{"compound": "antimony at the Σ3 (110) twist boundary in body-centered cubic molybdenum", "system": "solute coverage of one atom per 0.84 nm²", "method": "DFT-r2SCAN", "remark": "this method missed its lab check", "E_seg at the most favorable segregation site, relative to a substitutional site in bulk Mo (negative if bound) [eV]": -0.20}